Computed values

formula	symmetry	case	functional	remark	result
(110)-oriented GeO4Si surface	I41md, tetragonal	6.5 Å film	DFT (PBEsol)	-	electron affinity (EA) 5.59 eV
CaSi2	C2/m	Y substituting for Ca, 1 in 12	DFT (PBEsol)	-	ΔE_sub -0.33 eV
C4SiSn3	P-43m, cubic	-	MACE-MPA-0+D3(BJ) (machine-learned potential)	-	E_f 0.46 eV atom⁻¹
Ge2N8Si3Zr	Pm, monoclinic	neutral N vacancy (V(N)) (site 1 of 8), 42-atom cell, from the pure elements	DFT-LDA	doubtful: it includes the strain energy of another functional's geometry	E_f 4.02 eV
Bi4O4SeTe	Cmmm, orthorhombic	-	SCAN	doubtful: it includes the strain energy of another functional's geometry	E_f -0.87 eV atom⁻¹
AgAl	P-3m1	(10-10) surface, 5.1 Å film	DFT (PBE)	-	electron work function 4.42 eV
(010)-oriented AlGaSe3 surface	Cm, monoclinic	7.6 Å film	vdW-DF	doubtful: it includes the strain energy of another functional's geometry	surface formation energy 0.31 J/m²
(001)-oriented wolframite-type scandium tantalate surface	-	5.1 Å film	DFT (PBEsol)	-	average distance from each atom to its closest neighbor 1.897 angstrom; geometric slab thickness excluding atomic radii 4.217 angstrom; shortest interatomic distance d_min 1.827 angstrom